DFT (r2SCAN) gives a Zn atom (bonded to 4 O; 2.84 Å from the defect) at an O vacancy (charge +2; the missing O was bonded to 1 Ga and 3 Zn; nearest metals Zn at 2.0 Å, Zn at 2.5 Å, Zn at 2.8 Å, Zn at 2.8 Å and Ga at 3.0 Å) in amorphous mixed oxide of indium, gallium and zinc in the atomic proportions 1:3:6 (remark: not checked against measurements; a learned potential made the glass; includes a lasting rearrangement of the glass; without the cell's charged background, about 0.2 eV higher per unit of positive charge; with the core hole its sign may differ) an initial-state Zn 1s binding-energy shift (relative to its element's mean in the defect-free film) of -0.06 eV and an initial-state Zn 1s binding-energy shift (relative to the same atom without the defect) of 0.24 eV.
DFT (r2SCAN) predicts that a Zn atom (bonded to 4 O; 2.64 Å from the defect) at interstitial H (charge -1; as a hydroxyl; nearest metals Zn at 2.5 Å, Zn at 2.6 Å, Zn at 2.7 Å, Zn at 2.7 Å and Zn at 2.8 Å) in amorphous InZnO_x (In/Zn = 1/3) (remark: not checked against measurements; a learned potential made the glass; it may ionize in a larger cell; metals trap two of the electrons, and in HSE06 such forms are almost never as stable as charge +1; includes a lasting rearrangement of the glass; without the cell's charged background, about 0.2 eV higher per unit of positive charge; with the core hole its sign may differ) has an initial-state Zn 1s binding-energy shift (relative to its element's mean in the defect-free film) of -0.02 eV and an initial-state Zn 1s binding-energy shift (relative to the same atom without the defect) of 0.02 eV.
DFT (r2SCAN) predicts that a Zn atom (bonded to 4 O; 3.10 Å from the defect) at interstitial H (charge -1; as a hydroxyl; nearest metals Zn at 2.4 Å, Zn at 2.4 Å, In at 2.6 Å, Zn at 2.7 Å and In at 2.9 Å) in amorphous InZnO_x (In/Zn = 1/5) (remark: not checked against measurements; a learned potential made the glass; it may ionize in a larger cell; metals trap two of the electrons, and in HSE06 such forms are almost never as stable as charge +1; without the cell's charged background, about 0.2 eV higher per unit of positive charge; with the core hole its sign may differ) has an initial-state Zn 1s binding-energy shift (relative to its element's mean in the defect-free film) of -0.30 eV and an initial-state Zn 1s binding-energy shift (relative to the same atom without the defect) of -0.38 eV.
DFT (r2SCAN) gives a Zn atom (bonded to 4 O; 3.18 Å from the defect) at an O vacancy (charge 0; the missing O was bonded to 2 Ga and 1 Zn; nearest metals Zn at 1.5 Å, Ga at 1.9 Å, Ga at 2.4 Å, Zn at 3.2 Å and Zn at 3.4 Å) in amorphous GaZnO_x (Ga/Zn = 1/2) (remark: not checked against measurements; a learned potential made the glass; with the core hole its sign may differ) an initial-state Zn 1s binding-energy shift (relative to its element's mean in the defect-free film) of 0.10 eV and an initial-state Zn 1s binding-energy shift (relative to the same atom without the defect) of 0.23 eV.
DFT (r2SCAN) gives a Zn atom (bonded to 4 O; 3.69 Å from the defect) at an O vacancy holding two H (charge 0; as two H on metals; the missing O was bonded to 2 Ga and 1 Zn; nearest metals Ga at 1.8 Å, Zn at 2.0 Å, Ga at 2.8 Å, Zn at 3.2 Å and Zn at 3.3 Å) in amorphous GaZnO_x (Ga/Zn = 1/5) (remark: not checked against measurements; a learned potential made the glass; includes a lasting rearrangement of the glass; with the core hole its sign may differ) an initial-state Zn 1s binding-energy shift (relative to its element's mean in the defect-free film) of -0.59 eV and an initial-state Zn 1s binding-energy shift (relative to the same atom without the defect) of -0.14 eV.
DFT (r2SCAN) predicts that a Zn atom (bonded to 4 O; to 5 O without the defect; 3.58 Å from the defect) at an O vacancy holding two H (charge 0; as two H on metals; the missing O was bonded to 2 In and 1 Zn; nearest metals Zn at 1.8 Å, In at 1.9 Å, In at 2.4 Å, In at 3.1 Å and Zn at 3.6 Å) in amorphous InZnO_x (In/Zn = 1/2) (remark: not checked against measurements; a learned potential made the glass; with the core hole its sign may differ) has an initial-state Zn 1s binding-energy shift (relative to its element's mean in the defect-free film) of 0.03 eV and an initial-state Zn 1s binding-energy shift (relative to the same atom without the defect) of 0.14 eV.
DFT (r2SCAN) gives a Zn atom (neighbours O at 1.98, 2.00 and 2.00 Å; H at 1.65 Å; nearest metal In at 2.94 Å; 1.65 Å from the defect) at interstitial H (charge -1; as H on metal; nearest metals Zn at 1.7 Å, Ga at 2.0 Å, Zn at 2.0 Å, Ga at 3.1 Å and Zn at 3.2 Å) in amorphous In-Ga-Zn oxide (In:Ga:Zn = 2:1:2) (remark: not checked against measurements; a learned potential made the glass; usually not the lowest form at this charge; without the cell's charged background, about 0.2 eV higher per unit of positive charge; with the core hole its sign may differ) an initial-state Zn 1s binding-energy shift (relative to its element's mean in the defect-free film) of 0.45 eV and an initial-state Zn 1s binding-energy shift (relative to the same atom without the defect) of 0.62 eV.
DFT (r2SCAN) predicts that a Zn atom (bonded to 4 O; 2.45 Å from the defect) at two interstitial H from a split H2 (charge 0; as one H on metal and a hydroxyl; the metals nearest to either H are Zn at 1.6 Å, Zn at 2.5 Å, In at 2.6 Å, In at 2.6 Å and In at 2.8 Å) in amorphous mixed oxide of indium, gallium and zinc in the atomic proportions 1:1:2 (remark: not checked against measurements; a learned potential made the glass; with the core hole its sign may differ) has an initial-state Zn 1s binding-energy shift (relative to its element's mean in the defect-free film) of -0.01 eV and an initial-state Zn 1s binding-energy shift (relative to the same atom without the defect) of 0.24 eV.
DFT (r2SCAN) gives a Zn atom (bonded to 4 O; 3.10 Å from the defect) at an O vacancy holding one H (charge -1; as H on metal; the missing O was bonded to 1 In and 2 Zn; nearest metals Zn at 1.9 Å, Zn at 2.0 Å, In at 2.4 Å, In at 2.7 Å and Zn at 2.8 Å) in amorphous mixed oxide of indium, gallium and zinc in the atomic proportions 5:1:6 (remark: not checked against measurements; a learned potential made the glass; metals trap two of the electrons, and in HSE06 such forms are almost never as stable as charge +1; without the cell's charged background, about 0.2 eV higher per unit of positive charge; with the core hole its sign may differ) an initial-state Zn 1s binding-energy shift (relative to its element's mean in the defect-free film) of 0.12 eV and an initial-state Zn 1s binding-energy shift (relative to the same atom without the defect) of 0.16 eV.
DFT (r2SCAN) predicts that a Zn atom (bonded to 4 O; to 5 O without the defect; 2.32 Å from the defect) at an O vacancy (charge +2; the missing O was bonded to 2 Ga and 1 Zn; nearest metals Ga at 1.8 Å, Zn at 2.3 Å, Ga at 2.4 Å, Ga at 3.1 Å and Ga at 3.1 Å) in amorphous Ga-Zn oxide (Ga:Zn = 2:1) (remark: not checked against measurements; a learned potential made the glass; without the cell's charged background, about 0.2 eV higher per unit of positive charge; with the core hole its sign may differ) has an initial-state Zn 1s binding-energy shift (relative to its element's mean in the defect-free film) of -0.18 eV and an initial-state Zn 1s binding-energy shift (relative to the same atom without the defect) of 0.49 eV.
DFT (r2SCAN) gives a Zn atom (bonded to 3 O and 1 H; to 4 O without the defect; 1.80 Å from the defect) at an O vacancy holding two H (charge +2; as one H on metal and a hydroxyl; the missing O was bonded to 1 Ga and 3 Zn; nearest metals Zn at 1.8 Å, Zn at 1.9 Å, Ga at 2.2 Å, Zn at 2.9 Å and Ga at 3.3 Å) in amorphous mixed oxide of indium, gallium and zinc in the atomic proportions 1:3:2 (remark: not checked against measurements; a learned potential made the glass; without the cell's charged background, about 0.2 eV higher per unit of positive charge; with the core hole its sign may differ) an initial-state Zn 1s binding-energy shift (relative to its element's mean in the defect-free film) of 0.99 eV and an initial-state Zn 1s binding-energy shift (relative to the same atom without the defect) of 0.33 eV.
DFT (r2SCAN) gives a Zn atom (with a share of the trapped electrons; neighbours O at 1.89, 1.94 and 2.10 Å; nearest metal Zn at 2.44 Å; 2.51 Å from the defect) at interstitial H (charge -1; as a hydroxyl; nearest metals Zn at 2.5 Å, Ga at 2.7 Å, Zn at 2.7 Å, In at 2.9 Å and In at 2.9 Å) in amorphous In-Ga-Zn oxide (In:Ga:Zn = 2:1:3) (remark: not checked against measurements; a learned potential made the glass; it may ionize in a larger cell; metals trap two of the electrons, and in HSE06 such forms are almost never as stable as charge +1; includes a lasting rearrangement of the glass; without the cell's charged background, about 0.2 eV higher per unit of positive charge; with the core hole its sign may differ) an initial-state Zn 1s binding-energy shift (relative to its element's mean in the defect-free film) of 0.69 eV and an initial-state Zn 1s binding-energy shift (relative to the same atom without the defect) of 0.93 eV.
DFT (r2SCAN) gives a Zn atom (bonded to 4 O; 3.44 Å from the defect) at an O vacancy holding two H (charge +2; as one H on metal and a hydroxyl; the missing O was bonded to 2 Ga and 1 Zn; nearest metals Ga at 1.5 Å, Zn at 2.4 Å, Ga at 2.5 Å, Zn at 3.1 Å and Zn at 3.3 Å) in amorphous GaZnO_x (Ga/Zn = 1/1) (remark: not checked against measurements; a learned potential made the glass; without the cell's charged background, about 0.2 eV higher per unit of positive charge; with the core hole its sign may differ) an initial-state Zn 1s binding-energy shift (relative to its element's mean in the defect-free film) of 0.10 eV and an initial-state Zn 1s binding-energy shift (relative to the same atom without the defect) of 0.11 eV.